compound	case	functional	remark	result
CoCp2 adsorbed on β-Si3N4(0001) with 6.0 NH2 and 6.0 NH per nm²	associative (non-dissociative) adsorption at 0.67 nm⁻²	r2SCAN+rVV10	-	net Bader charge of the adsorbate -0.02 e; change in vacuum level on adsorption 0.05 eV; modulus of the adsorbate's Hirshfeld-projected spin magnetic moment 1.00 μ_B
CH2CCHC adsorbed on Ru(10-11)	-	rev-vdW-DF2	-	net Bader charge of the adsorbate -0.97 e; work function shift on adsorption at 1 adsorbate per 0.93 nm² -0.33 eV; highest unscaled harmonic adsorbate frequency ω_max 3026 cm⁻¹
octafluorocyclobutane adsorbed on α-cristobalite SiO2(101) with 4.9 Si-CH3 per nm²	associative (non-dissociative) adsorption at 0.61 nm⁻²	r2SCAN+rVV10	-	net Bader charge of the adsorbate -0.03 e; change in vacuum level on adsorption 0.04 eV
HfI4 adsorbed on bare α-MoO3(010)	coverage 0.77 per nm², intact	r2SCAN+rVV10	the gap nearly closes, so it's sensitive to the cell and method; at best metastable, as a reacted form is lower in r2SCAN+rVV10	net Bader charge of the adsorbate 0.29 e; change in vacuum level on adsorption 0.30 eV
Al(N(CH3)2)(CH3) adsorbed on Mo(110)	-	rev-vdW-DF2	-	net Bader charge of the adsorbate 0.06 e; work function shift on adsorption at 1 adsorbate per 1.12 nm² -0.54 eV; highest unscaled harmonic adsorbate frequency ω_max 3025 cm⁻¹
SiMe3(NEt2) adsorbed on Si0.5Ge0.5(100)-(2×1), with one H on each dimer atom	associative (non-dissociative) adsorption at 0.82 nm⁻²	r2SCAN+rVV10	one random arrangement of the alloy	net Bader charge of the adsorbate -0.01 e; change in vacuum level on adsorption -0.19 eV
SiH2Cl2 adsorption complex on OH-covered amorphous Al2O3, with 7.2 OH groups/nm²	associative (non-dissociative) adsorption at 0.90 nm⁻²	r2SCAN+rVV10	one small patch, and a learned potential made the glass; the surface is metastable, as it has a lower form; a bond of the surface opens	net Bader charge of the adsorbate 0.02 e; change in vacuum level on adsorption 0.45 eV
hexafluorobutadiene adsorbed on a free monolayer of MoS2, with one top S in 16 missing	associative (non-dissociative) adsorption at 0.72 nm⁻²	r2SCAN+rVV10	-	net Bader charge of the adsorbate -0.04 e; change in vacuum level on adsorption 0.02 eV
Sc(CH3C(CH2)CH3)Cp2 adsorbed on Al/Sc-terminated Al3Sc(111)	-	rev-vdW-DF2	some starts fell apart, so it may be short-lived	net Bader charge of the adsorbate 0.32 e; work function shift on adsorption at 1 adsorbate per 2.03 nm² -0.81 eV; highest unscaled harmonic adsorbate frequency ω_max 3153 cm⁻¹
C2H4 adsorbed on CH-precovered Ir(111) with 7.8 CH per nm²	supercell area of 1.03 nm²	rev-vdW-DF2	-	net Bader charge of the adsorbate -0.19 e; ΔΦ_ads -0.09 eV; highest unscaled harmonic adsorbate frequency ω_max 3028 cm⁻¹
AlMe3 adsorbed on fluorinated anatase TiO2(101), with 5.2 terminal F and 5.2 bridging F per nm²	associative (non-dissociative) adsorption at 0.86 nm⁻²	r2SCAN+rVV10	the gap nearly closes, so it's sensitive to the cell and method; at best metastable, as a reacted form is lower in r2SCAN+rVV10	net Bader charge of the adsorbate 0.96 e; change in vacuum level on adsorption -1.54 eV; modulus of the adsorbate's Hirshfeld-projected spin magnetic moment 0.99 μ_B
Rh(cyclo[CCHCHCHCH])(C2H4)2* on the Rh(111) surface	-	rev-vdW-DF2	-	net Bader charge of the adsorbate -0.08 e; work function shift on adsorption at 1 adsorbate per 1.57 nm² -1.00 eV; highest unscaled harmonic adsorbate frequency ω_max 3119 cm⁻¹
hexafluoroacetylacetone (enol) adsorbed on bare β-Mo2N(001)	associative (non-dissociative) adsorption at 0.69 nm⁻²	r2SCAN+rVV10	the surface is metastable, as it has a lower form	net Bader charge of the adsorbate -1.56 e; change in work function on adsorption (ΔΦ) 0.56 eV
butanal adsorbed on bare Co(0001)	coverage 1.19 per nm², intact	r2SCAN+rVV10	-	net Bader charge of the adsorbate -0.58 e; change in work function on adsorption (ΔΦ) -0.90 eV; modulus of the adsorbate's Hirshfeld-projected spin magnetic moment 0.07 μ_B
Mo(PF3) adsorbed on Si-terminated Mo3Si(110)	-	rev-vdW-DF2	-	net Bader charge of the adsorbate 0.09 e; work function shift on adsorption at 1 adsorbate per 1.35 nm² 0.30 eV; highest unscaled harmonic adsorbate frequency ω_max 800 cm⁻¹
SiI2CH3 on tetragonal MoSi2(112) with Si termination	-	rev-vdW-DF2	-	net Bader charge of the adsorbate -0.15 e; work function shift on adsorption at 1 adsorbate per 1.24 nm² 0.07 eV; highest unscaled harmonic adsorbate frequency ω_max 3036 cm⁻¹
SiF on the mixed nickel/silicon-terminated NiSi (111) surface	-	rev-vdW-DF2	-	net Bader charge of the adsorbate -0.03 e; work function shift on adsorption at 1 adsorbate per 1.16 nm² 0.23 eV; highest unscaled harmonic adsorbate frequency ω_max 799 cm⁻¹
Cu(CH3) adsorbed on the Al-terminated θ-CuAl2(001) surface	-	rev-vdW-DF2	-	net Bader charge of the adsorbate -0.79 e; work function shift on adsorption at 1 adsorbate per 1.46 nm² 0.26 eV; highest unscaled harmonic adsorbate frequency ω_max 3019 cm⁻¹
SiH* on Co/Si-terminated CoSi(100) with Si* preadsorbed at 12.8 nm⁻²	supercell area of 1.17 nm²	rev-vdW-DF2	the surface itself rearranges; the layer rearranges into a higher form than its reference, and a lower one may exist	net Bader charge of the adsorbate 0.06 e; ΔΦ_ads 0.05 eV; highest unscaled harmonic adsorbate frequency ω_max 2100 cm⁻¹
trifluoroacetylacetone (enol) adsorbed on Si(100)-(2×1), with one OH and one H on each dimer, and every OH on the same side of the row	associative (non-dissociative) adsorption at 0.85 nm⁻²	r2SCAN+rVV10	at best metastable, as a reacted form is lower in r2SCAN+rVV10	net Bader charge of the adsorbate -0.01 e; change in vacuum level on adsorption -0.23 eV
trisilylamine adsorbed on TiN(111), with a full layer of NH in the places of the next N	associative (non-dissociative) adsorption at 1.08 nm⁻²	r2SCAN+rVV10	an idealized termination	net Bader charge of the adsorbate 0.00 e; change in work function on adsorption (ΔΦ) 0.14 eV
Hf(OiPr)4 adsorbed on bare Cu(111)	coverage 0.67 per nm², intact	r2SCAN+rVV10	-	net Bader charge of the adsorbate -0.07 e; change in work function on adsorption (ΔΦ) -1.29 eV
CH3CC adsorbed on Si/Ti-terminated Ti5Si3(0001)	-	rev-vdW-DF2	the program warned about an electronic state	net Bader charge of the adsorbate -1.88 e; work function shift on adsorption at 1 adsorbate per 1.44 nm² -0.08 eV; highest unscaled harmonic adsorbate frequency ω_max 2995 cm⁻¹
single Cl atom on hydroxylated monoclinic-phase ZrO2(001) with a bridging OH density of 7.5 nm⁻²	adsorbate loading of 0.93 per nm²	r2SCAN+rVV10	-	net Bader charge of the adsorbate -0.45 e; change in vacuum level on adsorption 0.20 eV; modulus of the adsorbate's Hirshfeld-projected spin magnetic moment 0.38 μ_B